DFT results

DFT-r2SCAN run on WRh3 in C2/m, neutral Rh vacancy (V_Rh) (site 2 of 3), simulation box of 32 atoms finished: mean outward shift of the defect site's first shell of neighbours = -0.044 Å, largest shift of a host atom = 0.089 Å